Computed values

DFT-r2SCAN gives tetragonal Y2Ni3CuAs4 (No. 115) a L* value of 76, an a* coordinate in CIELAB color space of -2, a CIELAB yellow-blue coordinate b* of 1 and a C* value in CIELAB color space of 2. r2SCAN+U shifted to the HSE06 gap predicts that triclinic Li5Co3O8 (No. 1) has a calculated absorption onset relative to the band gap of 0.04 eV, a direct absorption onset at α = 10 μm⁻¹ of 2.56 eV, an absorption coefficient at 589 nm from direct transitions of 0.00 per μm and an ideal solar cell efficiency for a 0.5 μm thick absorber with direct absorption only of 11.6 %. DFT-r2SCAN predicts that orthorhombic La2SnSi2 (No. 65) has an occupation n_5p per Sn atom of 2.6, a mean energy of the filled tin 5p states measured from the Fermi level of -2.13 eV, an occupation n_3p per Si atom of 2.7 and a mean energy of the filled silicon 3p states measured from the Fermi level of -3.29 eV. DFT-r2SCAN predicts that monoclinic Nb4RhPt3 (No. 12) has a modulus of rigidity of 116 GPa, a Young's modulus E of 302 GPa, a Poisson coefficient of 0.30, a ρ_calc of 13.7 g/cm³, an inverse volume compressibility of 247 GPa and an AU of 1.4.